Simulation summary

NiMnK2F8 (P21/c, #14); PBE+U; ΔEf: -2.71 eV per atom
In3ScO6 (Cm, #8); MACE-MPA-0 (machine-learned potential); ΔEf: -2.15 eV per atom